DFT results

## Sn3Ge12C (P3m1)
r2SCAN results
density of states within about 0.4 eV of the Fermi level: 0.124 states/eV per atom

## Hf3ZrSe3Te5 (P3m1), at 3 GPa
vdW-DF-cx results
density of states within about 0.4 eV of the Fermi level: 0.259 states/eV per atom

## In5Al3N4Sb4 (R3m)
r2SCAN results
density of states within about 0.4 eV of the Fermi level: 0.305 states/eV per atom

## C2H4Sb4 (P2_1/c)
r2SCAN results
density of states within about 0.4 eV of the Fermi level: 0.140 states/eV per atom

## ordered Hf0.2Ti0.8S2 (P-3m1), biaxially strained by -3% in the (0001) plane
r2SCAN+D3(BJ) results
density of states within about 0.4 eV of the Fermi level: 0.149 states/eV per atom
energy relative to the unstrained cell: 22.70 meV/atom
mean in-plane stress, positive in tension: -6.026 GPa

## ordered In2Se0.5S0.5 (R-3m), at 1 GPa
HSE06 results
density of states within about 0.4 eV of the Fermi level: 0.301 states/eV per atom

## Pd2AgCu3 (I4/mmm), I4/mmm order with 56% unlike pairs
HSE06 results
density of states within about 0.4 eV of the Fermi level: 0.177 states/eV per atom

## Ru2Ag2Co (R3m), spins up-up-down
r2SCAN results
density of states within about 0.4 eV of the Fermi level: 0.779 states/eV per atom
spin polarisation near the Fermi level: -5.06 %
largest spin moment on one atom: 2.010 μB
energy relative to the parallel start: 1.443 meV per Co atom

## Ru3Ir3Co (Cm), 120° magnetic spiral
BLYP results
density of states within about 0.4 eV of the Fermi level: 1.302 states/eV per atom
largest spin moment on one atom: 1.197 μB
energy relative to the parallel start: 134.9 meV per Co atom

## ZrFe6P4 (P-6m2)
PBEsol results
density of states within about 0.4 eV of the Fermi level: 0.737 states/eV per atom

## V2Sn3Se10 (P-3m1), at 2 GPa
rVV10 results
density of states within about 0.4 eV of the Fermi level: 0.474 states/eV per atom
spin polarisation near the Fermi level: 66.44 %
largest spin moment on one atom: 1.431 μB

## Mo2Ni3Au3 (Pmmn), in the Mo2Pd3Au3 lattice
PBEsol results
density of states within about 0.4 eV of the Fermi level: 1.168 states/eV per atom
spin polarisation near the Fermi level: 5.64 %
largest spin moment on one atom: 0.734 μB

## ZrRuSi (Pnma), +2.4% uniaxial strain along [001]
r2SCAN+SOC results
density of states within about 0.4 eV of the Fermi level: 0.464 states/eV per atom

## CmPd3 (Pm-3m)
PBEsol results
density of states within about 0.4 eV of the Fermi level: 0.610 states/eV per atom
largest spin moment on one atom: 6.611 μB

## Co5Ni2Si2Ge2 (P3m1)
LDA results
density of states within about 0.4 eV of the Fermi level: 0.911 states/eV per atom
largest spin moment on one atom: 0.002 μB

## Ni12AlP3 (P4/mmm), at 12 GPa
r2SCAN results
density of states within about 0.4 eV of the Fermi level: 0.681 states/eV per atom

## Co2B (dicobalt boride) (I4/mcm), nonmagnetic calculation
r2SCAN results
density of states within about 0.4 eV of the Fermi level: 1.537 states/eV per atom
energy relative to the ferromagnetic start: 245.9 meV per Co atom

## Co2Ni3Cu2Al7 (Amm2), biaxially strained by -2% in the (010) plane
PBEsol results
density of states within about 0.4 eV of the Fermi level: 0.379 states/eV per atom
energy relative to the unstrained cell: 11.16 meV/atom
mean in-plane stress, positive in tension: -7.834 GPa

## SrRh6Sn3Bi (P-6m2)
LAK results
density of states within about 0.4 eV of the Fermi level: 0.436 states/eV per atom

## Nb2Re2S5Te3 (P3m1)
LDA results
density of states within about 0.4 eV of the Fermi level: 0.746 states/eV per atom

## Sc5Ge3 (P6_3/mcm)
MS0 results
remark: doubtful: the average over energy may be far from the value at the Fermi level itself, and can even change the other way
density of states within about 0.4 eV of the Fermi level: 0.554 states/eV per atom

## P (phosphorus) (Pa-3), at 1.5 GPa
r2SCAN results
remark: doubtful
density of states within about 0.4 eV of the Fermi level: 0.328 states/eV per atom

## ScAl4B3N8 (P3m1)
vdW-DF2 results
density of states within about 0.4 eV of the Fermi level: 0.261 states/eV per atom

## Nb2RuIrO8 (Imm2), ε_biax = +1.5% in the (001) plane, all other strains zero
TM results
density of states within about 0.4 eV of the Fermi level: 0.226 states/eV per atom
spin polarisation near the Fermi level: -31.37 %
largest spin moment on one atom: 0.661 μB
energy relative to the unstrained cell: 8.079 meV/atom
mean in-plane stress, positive in tension: 7.925 GPa

## NbS2 (P63/mmc), -2% uniaxial strain along [11-20]
GFN1-xTB (tight binding) results
remark: doubtful: it relaxed to a cell whose proportions differ from the given one's by over 8%
density of states within about 0.4 eV of the Fermi level: 0.906 states/eV per atom
energy relative to the unstrained cell: 1.546 meV/atom
uniaxial stress, positive in tension: -1.938 GPa

## Mn4P3 (C2/m), at 3 GPa
r2SCAN results
density of states within about 0.4 eV of the Fermi level: 0.481 states/eV per atom
spin polarisation near the Fermi level: -21.00 %
largest spin moment on one atom: 3.141 μB

## CdSnAs2 (cadmium tin arsenide) (Pmn2_1)
r2SCAN+rVV10 results
density of states within about 0.4 eV of the Fermi level: 0.073 states/eV per atom

## Y4Co2Sn5 (C2/m), biaxially strained by -1% in the (010) plane
PBEsol results
density of states within about 0.4 eV of the Fermi level: 0.647 states/eV per atom
energy relative to the unstrained cell: 2.123 meV/atom
mean in-plane stress, positive in tension: -1.582 GPa

## Au8In2SnPbSb4 (Cmmm), strained +4.5% in shear between [100] and [010]
OFR2 results
density of states within about 0.4 eV of the Fermi level: 0.434 states/eV per atom

## Eu2Rh2Al8SiGe3 (I4mm)
SOGGA results
density of states within about 0.4 eV of the Fermi level: 0.656 states/eV per atom
spin polarisation near the Fermi level: 64.50 %
largest spin moment on one atom: 6.508 μB

## BaCa3Rh6Cu2 (R3m), uniaxial strain ε = -3.6% along [0001]
vdW-DF-cx results
density of states within about 0.4 eV of the Fermi level: 0.932 states/eV per atom

## NaTi2O4 (Fd-3m)
r2SCAN results
density of states within about 0.4 eV of the Fermi level: 0.334 states/eV per atom
energy relative to the Pnma structure: 39.44 meV/atom